Simulation summary

## BaSrHfZrO6 (space group I-4), (100) surface, 8.8 Å film
GGA-PBEsol results
remark: doubtful: it includes the strain energy of another functional's geometry
surface formation energy: 1.27 J/m²

## rhombohedral FeNi(11-20) surface (space group #166), 3.7 Å thin film
GGA-PBE results
remark: doubtful: it includes the strain energy of another functional's geometry
surface formation energy: 2.61 J/m²

## MnCo2 (space group P-3m1), (0001) surface, 6.0 Å film
WC results
remark: doubtful: it includes the strain energy of another functional's geometry
surface formation energy: 2.50 J/m²

## SnGeO4 (space group P21/c), (001) surface, 5.1 Å film
DFT-LDA results
remark: doubtful: it includes the strain energy of another functional's geometry
surface formation energy: 1.70 J/m²

## TiN(001) surface, 12.7 Å thin film
PET-OMat-S (machine-learned potential) results
surface formation energy: 1.10 J/m²

## tetragonal AuPtTi2(110) surface (space group #123), 8.0 Å thin film
EAM (force field) results
surface formation energy: 1.41 J/m²

## orthorhombic WTiO5(100) surface (space group #31), 7.6 Å thin film
PET-OMAD-S (machine-learned potential) results
surface formation energy: 0.52 J/m²

## trigonal Cd2SeTe(11-20) surface (space group #156), 6.7 Å thin film
GGA-PBEsol results
surface formation energy: 0.27 J/m²

## rock-salt ScN(110) surface (space group #225), 6.3 Å thin film
GGA-PBEsol results
surface formation energy: 2.73 J/m²

## alpha-Bi2O3(010) surface (space group #14), 16.2 Å thin film
rSCAN results
remark: doubtful: it includes the strain energy of another functional's geometry
surface formation energy: 0.34 J/m²

## monoclinic Al4As3Sb(010) surface (space group #8), 8.2 Å thin film
GGA-PBEsol results
surface formation energy: 0.71 J/m²

## rhombohedral Pb5S4Se(11-20) surface (space group #166), 8.4 Å thin film
GGA-PBEsol results
surface formation energy: 0.36 J/m²